Computed values

crystal  space group  system  functional  mean distance from Hf to its 12 nearest neighbours [Å]
Ag2 Hf1 Pd2 Rh2 Zr1  Pmmm  SL with (m, n) = (1, 1)  r2SCAN meta-GGA  2.839